Computed values

Tl<sub>2</sub>SiTe<sub>3</sub> (#62), temperature: 600, bands: hse06, carriers: electrons, doping: 19
functional: AMSET without the carriers' screening of phonons (r2SCAN's bands fitted to HSE06's, with spin-orbit coupling)
rate at which polar phonons scatter electrons in the pure crystal at 600 K: 127.2 per ps
Seebeck coefficient with 10¹⁹ electrons per cm³ at 600 K by AMSET: -288 μV/K

ZnSb<sub>2</sub> (#92), temperature: 600, bands: hse06, carriers: electrons, doping: 19
functional: AMSET without the carriers' screening of phonons (r2SCAN's bands fitted to HSE06's, with spin-orbit coupling)
rate at which polar phonons scatter electrons in the pure crystal at 600 K: 13.3 per ps
Seebeck coefficient with 10¹⁹ electrons per cm³ at 600 K by AMSET: -484 μV/K